According to PET-MAD-S 1.6+D3(BJ) (machine-learned potential), Zr2TiS6 in C2/m has a G_Hill of 25.85 GPa, a Hill Young's modulus EH of 63.96 GPa and a Hill-averaged Poisson ratio of 0.237.
According to DFT-r2SCAN, a Ge dopant on an In site (GeIn) in Ga1 In1 N5 Sc3 in R3m, rhombohedral (1 in 4) has an a-axis lattice constant of 3.167 angstrom, a c lattice constant of 38.52 angstrom, a mean dopant–neighbour distance over the 6 closest atoms of 2.149 angstrom and a ΔV_atom/V_atom of -0.799 %.
At the r2SCANh level, Cd3 Mg1 Se3 Te3 Zn2 in Cm, monoclinic shows a calculated band-gap energy of 1.82 eV.
According to BEEF-vdW, Nb substituting for Ta in K4Ta3BiO12 in Im-3m (1 in 6) has a substitution energy of 0.63 eV.